We ran r2SCAN+SOC on a neutral P interstitial in Ga2AlP2Sb in Imm2 (under -2.25% of biaxial strain in the (001) plane ({001} on the underlying tetragonal axes), 30-atom cell, from the pure elements) (remark: doubtful: it includes the strain energy of another functional's geometry) and found that its E$_f$ is 2.93 eV.